Simulation summary

[DFT (r2SCAN)] tetragonal HfSiO₄ (I4₁/amd), aluminum–phosphorus defect pair (AlSi–PSi), in its lowest form at each charge (remark: not checked against measurements): lowest principal value of the elastic dipole (positive if it expands the crystal) (charge 0) = 3.5 eV, middle principal value of the elastic dipole (positive if it expands the crystal) (charge 0) = 3.6 eV, highest principal value of the elastic dipole (positive if it expands the crystal) (charge 0) = 6.1 eV
[DFT (PBEsol)] amorphous SiO2 with 4.1 OH per nm², band of the Ru-C stretch of CH bonded to two C and Ru (the lower in wavenumber of 2 such; one mode per cell) at the reacting site before the step O-H* + O-Ru(EtCp)* → (O)2Ru* + EtCpH (earlier: Ru(EtCp)(dmpd) binds at O-H and loses dmpd as Hdmpd; dmpd = 2,4-dimethylpentadienyl), 1.5 nm² cell (remark: such values missed their lab check in r2SCAN+rVV10; one small patch, and a learned potential made the glass): harmonic wavenumber = 441 cm-1
[B3LYP-D4/C-PCM with no outer waters] aqueous species Co(C₆H₅N₃)(OH)(H₂O)₄²⁺, octahedral, singlet, ligand bound by 1 ring N, protonated at ring N; ligand, in any protonation state: benzotriazole: highest harmonic wavenumber = 3785 cm-1
[HSE06 ΔSCF on r2SCAN+rVV10 geometries] hydroxylated monoclinic HfO2(001), with 7.6 bridging OH per nm², surface Hf atom (bonded to 6 O, and to O of the adsorbate; 1.1 Å below the adsorbate-free surface's top heavy atom) beside intact adsorbed EtOH, coverage 0.95 per nm² (remark: its lab check passed, but had no case like this; less sure for a transition metal in a compound): core-level Hf 4f7/2 binding-energy shift (relative to the substrate's own line) = 0.07 eV
[DD-PBE0 on HSE06 geometries] wurtzite AlN (P63mc), Zn on Al's site next to Zr on Al's site, charge -1, spin 1/2, about Cs symmetry, nucleus: Al with 4 N at 1.86 to 1.91 Å, 3.32 Å from the atom with the most spin, mean of 2 alike: quadrupole coupling eQVzz/h of ²⁷Al = -3.43 MHz, net spin on the atom (in its Voronoi cell) = 0.011 electrons
[DLPNO-CCSD(T)/CBS//B3LYP-D4 plus ωB97M-V/SMD solvation] Zr-N bond-breaking reaction in wet etching of an oxidized zirconium nitride surface (modeled as the cluster ZrF₃-NH₂) by aqueous OH⁻, 3 further explicit waters, etchant at 1 mol/L, hydrolysis (remark: this method missed its lab check; includes the metal's uptake of water; the metal may hold too few waters): Gibbs energy of the reactant complex relative to the separated reactants (25 °C) = -195.2 kJ/mol, Gibbs energy of the transition state relative to the separated reactants (Zr-N breaks, 25 °C) = -144.0 kJ/mol, Gibbs energy of the product complex relative to the separated reactants (25 °C) = -180.1 kJ/mol
[r2SCAN-D4//ωB97X-D3(BJ)] the gas-phase dissociative ionization e⁻ + Co(acac)(C2H4) → Co(acac) + C2H4⁺ + 2 e⁻, acac: acetylacetonato (remark: not checked against measurements): thermochemical threshold energy at 0 K = 12.18 eV
[LAK on r2SCAN geometries] amorphous Ga-Zn mixed oxide with a molar Ga-to-Zn ratio of 2:1, O atom (bonded to 2 Ga and 1 Zn at 1.82 to 2.01 Å) (the lower in coupling of 2 such), defect-free, quenched sample 7 (remark: such values missed their lab check; a learned potential made the glass): quadrupole coupling C_Q of ¹⁷O = -3.53 MHz
[DFT (r2SCAN)] an O vacancy with added H near the interface of amorphous SiO2 on amorphous InGaZnO4 (model 2), 1.7 Å into the amorphous SiO2 from interface 1 (remark: one site in one model; includes a wider rearrangement of the stack; the passivant doesn't stay bonded at the defect; binding against interstitial H probably comes from the glass's unlike sites, not an attraction; an unsure charge correction; its depth differs with its charge; not checked against measurements): binding energy (positive if bound) relative to interstitial H 5.0 Å into the amorphous SiO2 (Fermi level at mid-gap of amorphous InGaZnO4) = 1.48 eV
[DFT (r2SCAN)] o-Hf₀.₅Zr₀.₅O₂ (Pca2₁, polar), clamped to the polar phase's (011) plane at -1% biaxial strain, in its own lowest orientation, one quasi-random Hf16Zr16O64 cell (remark: not checked against measurements): energy relative to the polar Pca21 film = 0.0 meV per formula unit
[DD-r2SCAN] 4H-SiC (P63mc), vanadium (V, which isn't a vacancy) on Si's site next to a vacancy of C, on the hexagonal site of C and the quasi-cubic site of Si, net spin 0 μB at charge -1 and 1 μB at charge -2, in a metastable form at charge -1 (remark: may be a broken-symmetry spin state; such values missed their lab check): relaxation energy (charge -1, from the geometry of charge -2) = 0.43 eV, Huang Rhys factor (charge -1, from the geometry of charge -2) = 8.7, effective phonon energy (charge -1, along the -1/-2 configuration coordinate) = 43 meV, relaxation energy (charge -2, from the geometry of charge -1) = 0.44 eV, Huang Rhys factor (charge -2, from the geometry of charge -1) = 8.4, effective phonon energy (charge -2, along the -1/-2 configuration coordinate) = 46 meV
[DFT (r2SCAN)] polar orthorhombic (Pca21) Hf₀.₅Zr₀.₅O₂ with Mg on 6.25% of the cation sites and compensating vacancies on 3.12% of the O sites, (111) film at -2% biaxial strain, one quasi-random Hf15Zr15Mg2O62 cell (remark: not checked against measurements): mean static permittivity (at fixed strain) = 23.4, static permittivity normal to the film (at fixed strain) = 25.3, mean optical permittivity = 4.73, static permittivity along the long axis a (at fixed strain) = 19.2, static permittivity along b (at fixed strain) = 23.3, static permittivity along the polar axis c (at fixed strain) = 27.5
[RPBE on rescaled rev-vdW-DF2 geometries] outward diffusion of Si at the Al-terminated θ-CuAl2(001) surface, 1.4 Si atoms/nm², from its most stable site 2.15 to 5 Å deep to that on the surface (remark: not checked against measurements; metastable, as a structure with a displaced host atom lies lower; a lower minimum on the inner side makes the barrier from there higher; the saddle leads to a state with a displaced host atom; not the effective barrier, as the route passes a lower minimum that would trap the atom): energy of the saddle point relative to the starting site (without zero-point energy) = 0.18 eV
[r2SCAN ΔSCF] tetragonal TiSrO₃, aluminum–niobium defect pair (AlTi–NbTi), charge 0, atom: Nb with 6 O at 1.96 to 1.99 Å, part of the defect (remark: such values missed their lab check, which had only other elements): core-level Nb 3d binding-energy shift (relative to Nb on Ti's site at charge +1) = -0.01 eV, initial-state part of the Nb 3d shift (relative to Nb on Ti's site at charge +1) = -0.02 eV, final-state (screening) part of the Nb 3d shift (relative to Nb on Ti's site at charge +1) = 0.01 eV
[G0W0@ωB97X-D3(BJ)//ωB97X-D3(BJ)] gaseous ZnEt2(PMe3), name: diethyl(trimethylphosphine)zinc (remark: not checked against measurements): binding energy of occupied level 20 (counted from the highest, with levels of like energy grouped) = 19.1 eV, binding energy of occupied level 21 (counted from the highest, with levels of like energy grouped) = 23.0 eV, binding energy of occupied level 22 (counted from the highest, with levels of like energy grouped) = 24.7 eV
[r2SCAN molecular dynamics] hydroxylated wurtzite ZnO(0001), with 5.6 bridging OH per nm², recoil ejection of OH from the surface, kick along the outward normal to the group OH as a whole, which has 3 O-Zn bonds to the surface and whose O lies 0.96 Å below the highest atom, 1.08 nm² cell at 0 K, one trajectory after a recoil of 4.499 eV: gain in potential energy (at 7.74 fs) = 0.72 eV, gain in potential energy (at 16.45 fs) = 1.75 eV, gain in potential energy (at 25.45 fs) = 2.41 eV, gain in potential energy (at 37.45 fs) = 2.97 eV, gain in potential energy (at 50.95 fs) = 3.01 eV